Simulation summary

r2SCAN predicts that LaRh₂PdB [P4/mmm] has an absorption cross section per unit volume of a small sphere in water from 400 to 700 nm of 12 μm²/μm³ and an absorption cross section per unit volume of a small sphere in water from 700 to 1350 nm of 2.8 μm²/μm³.
r2SCAN + spin-orbit coupling gives CH₅O₃P [P2₁/c] a spin-orbit-induced spin splitting in the valence band of 0.00 meV, a valence-band spin-splitting coefficient α of 0.00 eV Å, a SOC-induced conduction-band spin splitting of 0.00 meV and a spin-splitting coefficient α for conduction electrons of 0.00 eV Å.
r2SCAN+rVV10 gives In₃Te [Pmmn] an atomic volume of 28.2 Å3/atom.
r2SCAN predicts that CaLa₆In₅ [Immm] has a n(La 5d) per atom summed over filled states of 2.2, a La 5d-band center vs. E_F (occupied states) of -1.56 eV, a n(La 4f) per atom summed over filled states of 0.1, a La 4f-band center vs. E_F (occupied states) of -0.90 eV, a n(In 5s) per atom summed over filled states of 1.2 and an In 5s-band center vs. E_F (occupied states) of -5.32 eV.